When nickel at the Σ9 (114)[11̄0] symmetric tilt grain boundary in bcc tungsten (A = 0.85 nm² per solute) is calculated with DFT (r2SCAN) (remark: this method missed its lab check), the ΔE_seg for the most stable segregation site, bulk W substitutional reference (negative = attractive) is -1.69 eV.